Q: What does PBE give for BiK$_3$O$_4$ [Pmn2$_1$]?
A: The formation energy is -1.29 eV per atom.

Q: What does r2SCAN+rVV10 give for Ga$_2$In$_6$PtO$_8$ [Fm$\bar{3}$m]?
A: The magnetic moment is 0.00 μB per atom.

Task: estimate the r²SCAN result for RuMnSr$_2$O$_6$ [I4/m].
Answer: density 5.99 g/cm³, energy above competing phases 12 meV/atom, cohesive energy 5.35 eV/atom and states at Fermi level 0.09 per eV per atom

Q: What does r2SCAN+U give for V$_4$O$_7$F$_6$ [R3]?
A: The density is 2.19 g/cm³.